| formula | system | functional | remark | result |
|---|---|---|---|---|
| amorphous Ga-Zn mixed oxide with a molar Ga-to-Zn ratio of 1:2 | O atom (neighbours Zn at 1.82 Å (which has 3 O), Ga at 1.87 Å (4 O), Zn at 1.97 Å (4 O); 3.85 Å from the defect) at an O vacancy with one H 2.1 Å away (charge +1; as H on metal; the missing O was bonded to 3 Ga; the metals nearest to the vacant site are Ga at 1.9 Å, Ga at 2.2 Å, Ga at 2.4 Å, Zn at 2.6 Å and Zn at 2.7 Å) | r²SCAN | such values missed their lab check; a learned potential made the glass | quadrupole coupling C_Q of ¹⁷O 4.45 MHz; field-gradient asymmetry η 0.18 |
| non-crystalline In–Ga–Zn oxide with [In]:[Ga]:[Zn] = 2:1:2 | O atom (bonded to 1 In and 3 Zn; 3.49 Å from the defect) at an O vacancy holding two H (charge +2; as one H on metal and a hydroxyl; the missing O was bonded to 3 In and 1 Zn; nearest metals Zn at 1.9 Å, In at 2.1 Å, In at 2.2 Å, Ga at 3.7 Å and In at 3.8 Å) | r²SCAN | such values missed their lab check; a learned potential made the glass | quadrupole coupling C_Q of ¹⁷O -1.71 MHz; field-gradient asymmetry η 0.83 |
| melt-quenched amorphous InGaZnO4 (quench rate 3 K/ps) | O atom (bonded to 1 In, 1 Ga and 1 Zn; 3.15 Å from the defect) at interstitial H (charge -1; as H on metal; nearest metals In at 1.8 Å, Zn at 2.5 Å, Ga at 2.9 Å, In at 3.1 Å and Ga at 3.1 Å) | LAK on r2SCAN geometries | such values missed their lab check; a learned potential made the glass; usually not the lowest form at this charge; includes a lasting rearrangement of the glass | quadrupole coupling C_Q of ¹⁷O 5.56 MHz |
| amorphous In-Ga mixed oxide with a molar In-to-Ga ratio of 1:1 | O atom (neighbours Ga at 1.99 Å (which has 5 O), In at 2.15 Å (5 O), In at 2.18 Å (6 O), In at 2.45 Å (5 O); 2.8 Å from the defect) at an O vacancy (charge +2; the missing O was bonded to 3 In; nearest metals In at 2.7 Å, In at 2.7 Å, Ga at 2.8 Å, In at 2.9 Å and In at 3.2 Å) | HSE06 on r2SCAN geometries | such values missed their lab check; a learned potential made the glass | quadrupole coupling C_Q of ¹⁷O 4.20 MHz; field-gradient asymmetry η 0.52 |
| amorphous In-Zn mixed oxide with a molar In-to-Zn ratio of 2:1 | O atom (bonded to 3 In; 3.72 Å from the defect) at interstitial H (charge -1; as H on metal; nearest metals Zn at 1.6 Å, Zn at 2.4 Å, In at 2.7 Å, In at 3.3 Å and In at 3.4 Å) | LAK on r2SCAN geometries | such values missed their lab check; a learned potential made the glass; usually not the lowest form at this charge | quadrupole coupling C_Q of ¹⁷O 3.81 MHz |
| non-crystalline In–Ga–Zn oxide with [In]:[Ga]:[Zn] = 3:1:1 | O atom (bonded to 1 In, 1 Ga and 1 Zn at 1.89 to 2.09 Å), defect-free, quenched sample 6 | LAK on r2SCAN geometries | such values missed their lab check; a learned potential made the glass | quadrupole coupling C_Q of ¹⁷O 4.45 MHz |
| non-crystalline In–Ga–Zn oxide with [In]:[Ga]:[Zn] = 1:3:2 | O atom (bonded to 1 In and 2 Ga; 2.86 Å from the defect) at an O vacancy (charge +2; the missing O was bonded to 2 Ga and 1 Zn; nearest metals Ga at 1.9 Å, Zn at 2.1 Å, Ga at 2.6 Å, Ga at 3.2 Å and Zn at 3.3 Å) | LAK on r2SCAN geometries | such values missed their lab check; a learned potential made the glass | quadrupole coupling C_Q of ¹⁷O 4.63 MHz |
| non-crystalline In–Ga–Zn oxide with [In]:[Ga]:[Zn] = 1:3:6 | O atom (bonded to 1 In and 2 Zn; 2.87 Å from the defect) at an O vacancy holding one H (charge +1; as H on metal; the missing O was bonded to 4 Zn; nearest metals Zn at 1.8 Å, Zn at 2.1 Å, Zn at 2.7 Å, Zn at 2.8 Å and Ga at 3.5 Å) | HSE06 on r2SCAN geometries | such values missed their lab check; a learned potential made the glass | quadrupole coupling C_Q of ¹⁷O 5.06 MHz |
| amorphous In-Zn mixed oxide with a molar In-to-Zn ratio of 1:2 | O atom (bonded to 1 In and 3 Zn; 2.89 Å from the defect) at an O vacancy (charge +2; the missing O was bonded to 1 In and 3 Zn; nearest metals Zn at 2.3 Å, In at 2.4 Å, Zn at 2.8 Å, Zn at 2.9 Å and Zn at 3.0 Å) | HSE06 on r2SCAN geometries | such values missed their lab check; a learned potential made the glass | quadrupole coupling C_Q of ¹⁷O 0.90 MHz |
| non-crystalline In–Ga–Zn oxide with [In]:[Ga]:[Zn] = 1:1:2 | O atom (bonded to 2 In and 2 Zn; 3.24 Å from the defect) at an O vacancy (charge 0; the missing O was bonded to 1 In and 2 Zn; nearest metals Zn at 1.6 Å, Zn at 1.6 Å, In at 2.1 Å, Zn at 2.8 Å and In at 3.0 Å) | HSE06 on r2SCAN geometries | such values missed their lab check; a learned potential made the glass | quadrupole coupling C_Q of ¹⁷O -2.34 MHz |
| amorphous In-Ga-Zn oxide (In:Ga:Zn = 3:2:1) | O atom (bonded to 1 In and 2 Ga at 1.89 to 2.08 Å), defect-free, quenched sample 6 | LAK on r2SCAN geometries | such values missed their lab check; a learned potential made the glass | quadrupole coupling C_Q of ¹⁷O 5.04 MHz |
| non-crystalline In–Ga–Zn oxide with [In]:[Ga]:[Zn] = 1:4:1 | O atom (bonded to 1 In and 3 Ga; 3.33 Å from the defect) at interstitial H (charge +1; as a hydroxyl; nearest metals Zn at 2.4 Å, Ga at 2.6 Å, In at 2.7 Å, Ga at 2.9 Å and Ga at 3.3 Å) | r²SCAN | such values missed their lab check; a learned potential made the glass | quadrupole coupling C_Q of ¹⁷O -1.91 MHz; field-gradient asymmetry η 0.79 |
| amorphous In-Zn mixed oxide with a molar In-to-Zn ratio of 5:1 | O atom (bonded to 3 In; 2.65 Å from the defect) at an O vacancy holding one H (charge +1; as H on metal; the missing O was bonded to 3 In; nearest metals In at 1.9 Å, In at 2.0 Å, In at 2.1 Å, Zn at 3.5 Å and In at 3.5 Å) | LAK on r2SCAN geometries | such values missed their lab check; a learned potential made the glass | quadrupole coupling C_Q of ¹⁷O 5.62 MHz |
| a-Ga2O3 | O atom (bonded to 3 Ga; 3.32 Å from the defect) at an O vacancy with one H 3.0 Å away (charge -1; as H on metal; the missing O was bonded to 3 Ga; the metals nearest to the vacant site are Ga at 1.5 Å, Ga at 1.8 Å, Ga at 2.3 Å, Ga at 3.2 Å and Ga at 3.5 Å) | HSE06 on r2SCAN geometries | such values missed their lab check; a learned potential made the glass; metals trap two of the electrons | quadrupole coupling C_Q of ¹⁷O 5.48 MHz |
| amorphous In-Ga mixed oxide with a molar In-to-Ga ratio of 1:2 | O atom (bonded to 3 Ga at 1.84 to 1.91 Å), defect-free, quenched sample 5 | r2SCAN with semicore states | such values missed their lab check; a learned potential made the glass | quadrupole coupling C_Q of ¹⁷O 6.22 MHz |
| amorphous In-Zn mixed oxide with a molar In-to-Zn ratio of 1:3 | O atom (bonded to 2 In and 2 Zn; 3.33 Å from the defect) at an O vacancy with one H 3.7 Å away (charge -1; as H on metal; the missing O was bonded to 4 Zn; the metals nearest to the vacant site are Zn at 1.3 Å, Zn at 1.7 Å, Zn at 1.7 Å, Zn at 2.8 Å and In at 3.3 Å) | HSE06 on r2SCAN geometries | such values missed their lab check; a learned potential made the glass; it may ionize in a larger cell; metals trap two of the electrons, and in HSE06 such forms are almost never as stable as charge +1; includes a lasting rearrangement of the glass | quadrupole coupling C_Q of ¹⁷O 2.16 MHz |
| amorphous Ga-Zn mixed oxide with a molar Ga-to-Zn ratio of 1:5 | O atom (neighbours Ga at 1.86 Å (which has 4 O), Zn at 1.96 Å (4 O), Zn at 2.04 Å (4 O), Zn at 2.05 Å (2 O); 2.43 Å from the defect) at an O vacancy with one H 2.6 Å away (charge -1; as H on metal; the missing O was bonded to 1 Ga and 2 Zn; the metals nearest to the vacant site are Zn at 1.4 Å, Zn at 1.5 Å, Zn at 1.8 Å, Ga at 2.5 Å and Zn at 2.9 Å) | LAK on r2SCAN geometries | such values missed their lab check; a learned potential made the glass; it may ionize in a larger cell; metals trap two of the electrons, and in HSE06 such forms are almost never as stable as charge +1 | quadrupole coupling C_Q of ¹⁷O -2.52 MHz; field-gradient asymmetry η 0.36 |
| amorphous Ga-Zn oxide (Ga:Zn = 2:1) | O atom (bonded to 3 Ga; 2.71 Å from the defect) at an O vacancy holding one H (charge +1; as H on metal; the missing O was bonded to 2 Ga and 1 Zn; nearest metals Zn at 1.9 Å, Ga at 2.0 Å, Ga at 2.5 Å, Ga at 3.1 Å and Ga at 3.2 Å) | r²SCAN | such values missed their lab check; a learned potential made the glass | quadrupole coupling C_Q of ¹⁷O 5.68 MHz; field-gradient asymmetry η 0.42 |
| a-In2O3 | O atom (bonded to 4 In; 3.15 Å from the defect) at interstitial H (charge -1; as H on metal; nearest metals In at 2.0 Å, In at 2.1 Å, In at 2.4 Å, In at 2.8 Å and In at 3.3 Å) | LAK on r2SCAN geometries | such values missed their lab check; a learned potential made the glass; usually not the lowest form at this charge | quadrupole coupling C_Q of ¹⁷O -2.37 MHz |
| amorphous Ga-Zn mixed oxide with a molar Ga-to-Zn ratio of 5:1 | O atom (bonded to 3 Ga; 3.70 Å from the defect) at an O vacancy (charge 0; the missing O was bonded to 3 Ga; nearest metals Ga at 1.2 Å, Ga at 1.7 Å, Ga at 2.6 Å, Ga at 3.1 Å and Ga at 3.1 Å) | r²SCAN | such values missed their lab check; a learned potential made the glass; includes a lasting rearrangement of the glass | quadrupole coupling C_Q of ¹⁷O 4.36 MHz; field-gradient asymmetry η 0.61 |
| non-crystalline In–Ga–Zn oxide with [In]:[Ga]:[Zn] = 2:3:1 | O atom (bonded to 1 In, 3 Ga and 1 Zn at 1.95 to 2.34 Å), defect-free, quenched sample 3 | r2SCAN with semicore states | such values missed their lab check; a learned potential made the glass | quadrupole coupling C_Q of ¹⁷O 2.30 MHz |
| amorphous In-Ga oxide (In:Ga = 3:1) | O atom (bonded to 4 In at 2.10 to 2.23 Å), defect-free, quenched sample 8 | r2SCAN with semicore states | such values missed their lab check; a learned potential made the glass | quadrupole coupling C_Q of ¹⁷O -2.61 MHz |
| amorphous Ga-Zn mixed oxide with a molar Ga-to-Zn ratio of 1:1 | O atom (bonded to 2 Ga and 1 Zn at 1.83 to 2.03 Å), defect-free, quenched sample 5 | r2SCAN with semicore states | such values missed their lab check; a learned potential made the glass | quadrupole coupling C_Q of ¹⁷O -3.01 MHz |
| amorphous In-Zn mixed oxide with a molar In-to-Zn ratio of 1:5 | O atom (bonded to 4 Zn; 2.69 Å from the defect) at interstitial H (charge +1; as a hydroxyl; nearest metals Zn at 2.4 Å, Zn at 2.5 Å, Zn at 2.5 Å, Zn at 2.6 Å and Zn at 2.6 Å) | HSE06 on r2SCAN geometries | such values missed their lab check; a learned potential made the glass; includes a lasting rearrangement of the glass | quadrupole coupling C_Q of ¹⁷O -1.56 MHz |
| amorphous In-Ga oxide (In:Ga = 1:5) | O atom (bonded to 1 In and 2 Ga; 3.02 Å from the defect) at interstitial H (charge -1; as H on metal; nearest metals Ga at 1.5 Å, Ga at 2.7 Å, Ga at 2.8 Å, Ga at 2.9 Å and Ga at 3.1 Å) | LAK on r2SCAN geometries | such values missed their lab check; a learned potential made the glass; usually not the lowest form at this charge | quadrupole coupling C_Q of ¹⁷O 5.81 MHz |
| amorphous In-Ga-Zn oxide (In:Ga:Zn = 4:1:1) | O atom (bonded to 2 In and 1 Ga; 3.35 Å from the defect) at an O vacancy (charge 0; the missing O was bonded to 4 In; nearest metals In at 1.6 Å, In at 1.9 Å, In at 2.0 Å, In at 2.7 Å and In at 3.6 Å) | HSE06 on r2SCAN geometries | such values missed their lab check; a learned potential made the glass | quadrupole coupling C_Q of ¹⁷O 6.13 MHz |
| amorphous In-Ga mixed oxide with a molar In-to-Ga ratio of 2:1 | O atom (bonded to 4 In; 3.87 Å from the defect) at an O vacancy (charge +2; the missing O was bonded to 4 In; nearest metals In at 2.3 Å, In at 2.4 Å, In at 2.5 Å, In at 2.8 Å and In at 3.0 Å) | HSE06 on r2SCAN geometries | such values missed their lab check; a learned potential made the glass | quadrupole coupling C_Q of ¹⁷O -3.01 MHz |
| amorphous In-Ga-Zn oxide (In:Ga:Zn = 1:2:1) | O atom (bonded to 1 In and 2 Ga; 3.04 Å from the defect) at interstitial H (charge -1; as H on metal; nearest metals Ga at 1.7 Å, In at 2.1 Å, Zn at 3.5 Å, Ga at 3.6 Å and Ga at 3.8 Å) | HSE06 on r2SCAN geometries | such values missed their lab check; a learned potential made the glass; usually not the lowest form at this charge; includes a lasting rearrangement of the glass | quadrupole coupling C_Q of ¹⁷O -3.72 MHz |